DFT results

ωB97M-V//PBE0-D3(BJ) run on gas-phase reaction PH2(OMe) → PH2 + OMe (remark: not checked against measurements) finished: DH_298 (bond dissociation enthalpy) = 331.6 kJ mol⁻¹, reaction Gibbs free energy at 298 K and 1 bar = 283 kJ mol⁻¹, reaction Gibbs free energy at 500 K and 1 bar = 250 kJ mol⁻¹, reaction Gibbs free energy at 700 K and 1 bar = 217 kJ mol⁻¹
ωB97M-V//PBE0-D3(BJ) run on the gas-phase reaction Si(NMe2)3(NEtMe) → Si(NMe2)2(NEtMe) + NMe2 (remark: not checked against measurements) finished: DH_298 (bond dissociation enthalpy) = 424.2 kJ mol⁻¹, reaction Gibbs free energy at 298 K and 1 bar = 359 kJ mol⁻¹, reaction Gibbs free energy at 500 K and 1 bar = 316 kJ mol⁻¹, reaction Gibbs free energy at 700 K and 1 bar = 273 kJ mol⁻¹
r²SCAN-D4//PBE0-D3(BJ) run on gas-phase reaction W(NH2)5 → W(NH2)4 + NH2 (remark: not checked against measurements; a ground state's spin is unsure) finished: DH_298 (bond dissociation enthalpy) = 342.9 kJ mol⁻¹
PBE0-D3(BJ) run on gas-phase reaction NiCl2(py) → NiCl2 + pyridine, py: pyridine (remark: this method missed its lab check) finished: DH_298 (bond dissociation enthalpy) = 135.3 kJ mol⁻¹, reaction entropy ΔSr (298 K, 1 bar) = 144 J/(mol K)
ωB97M-V//PBE0-D3(BJ) in PySCF run on gas-phase reaction SnH3(NCO) → SnH3 + NCO (remark: not checked against measurements) finished: DH_298 (bond dissociation enthalpy) = 375.5 kJ mol⁻¹
r²SCAN-D4//PBE0-D3(BJ) run on gas-phase reaction ZnMe2(NMe3) → ZnMe2 + NMe3 (remark: not checked against measurements) finished: DH_298 (bond dissociation enthalpy) = 39.6 kJ mol⁻¹
ωB97M(2)//PBE0-D3(BJ) run on gas-phase reaction Ta(NEt)Me3 → Ta(NEt)Me2 + Me finished: DH_298 (bond dissociation enthalpy) = 342.9 kJ mol⁻¹
CCSD(T)//PBE0-D3(BJ) run on gas-phase reaction B(NMe2) → B + NMe2 (remark: not checked against measurements) finished: DH_298 (bond dissociation enthalpy) = 496.3 kJ mol⁻¹